Task: estimate the HSE06-D3(BJ)//r2SCAN+rVV10 with a ωB97M-V cluster correction result for the etch step (*Si)SiH(OH)2 + HF(g) → *SiH + SiHF(OH)2(g) (HF breaking the last Si-Si back bond) on hydrogen-terminated silicon (111) with one Si-H bond per top-layer atom (simulation box with 1.15 nm² in-plane area) (remark: not checked against measurements).
Answer: binding energy of the reactant to the surface (negative if bound) -0.42 eV, ΔE (separated reactants → separated products) -1.37 eV, ΔE_rxn from isolated reactants to adsorbed products (before desorption) -1.62 eV and desorption energy of the gas-phase product 0.26 eV